HSE06+D3(BJ) run on NbSe2 (P-6m2), Ti substituting for Nb (site 3 of 3), 1 in 12 (remark: doubtful: the cells may be in different spin or electronic states, so their differences needn't come from the stated change) finished: total magnetic moment per cell = 11 Bohr magnetons
r2SCAN meta-GGA run on NdRu2Ge2 (I4/mmm), (100) surface, 8.4 Å film finished: surface formation energy = 2.02 J m-2
PBEsol+DMFT run on VSnS2Se2 (P-3m1), Sb substituting for Sn, 1 in 4 finished: largest lasting magnetic moment of any d shell in the paramagnetic regime = 0.926 Bohr magnetons, max. d-shell μ_inst = 1.991 Bohr magnetons
HSE12s run on Pt7MnSi2 (No. 139), (100) surface plane, 3.9 Å film (remark: not the ground state) finished: work function = 5.07 eV
DFT (PBEsol) run on NpRu2Si2 (I4/mmm), (100) surface, 6.2 Å film finished: work function = 4.33 eV
AM05 run on InPdPtY (No. 164), neutral yttrium antisite on the indium site (next to 6 Pd), 32-atom cell, from the pure elements (remark: doubtful: it includes the strain energy of another functional's geometry) finished: defect formation enthalpy ΔHf = -0.17 eV
DFT-LDA run on ZnAlPS (R3m), (11-20) surface, 5.7 Å film finished: theoretical smallest direct gap = 1.164 eV
r2SCAN meta-GGA run on CdAl5Ni2Pt3Co (No. 1), far pair (remark: not the ground state; doubtful: the cell, or its vacuum, may be too small for this result) finished: defect–defect interaction energy (negative if attractive) = 0.050 eV
r2SCAN meta-GGA run on BiLiCs2Cl6 (No. 225), zirconium replacing bismuth, 1 in 4 finished: substitutional energy = -3.00 eV
r2SCAN meta-GGA run on NiCoFe (No. 123) finished: a-axis length = 2.466 Å, c-axis lattice parameter = 10.90 Å, ρ = 8.692 g cm⁻³, mean nearest-neighbor separation = 2.466 Å, closest atom–atom distance = 2.466 Å
HSE06 hybrid DFT run on BiCdKCl6 (No. 149), (11-20) surface plane, 10.4 Å film finished: VBM depth below vacuum = 7.96 eV
r2SCAN+SOC run on Nb2C (Pnma), Sc substituting for Nb (site 2 of 2), 1 in 16 finished: substitutional energy = 0.54 eV
optB88-vdW run on Ga2Ru3La5 (No. 199), lead replacing gallium, 1 in 8 (remark: doubtful: it includes the strain energy of another functional's geometry) finished: substitutional energy = 0.65 eV
HSE06 hybrid DFT run on BaZnCl4 (Pbcn), (001) surface, 3.4 Å film finished: surface formation energy = 0.19 J m-2
HSE06 hybrid DFT run on YBaF5 (No. 123) finished: theoretical width of the largest electronic gap close to EF = 8.851 eV, theoretical energy gap between occupied and unoccupied states = 8.851 eV
r2SCAN meta-GGA run on Bi2NiAu (No. 164), (10-10) surface plane, 7.5 Å film finished: density of states N(E) averaged over approximately EF ± 0.2 eV = 0.560 states/eV per atom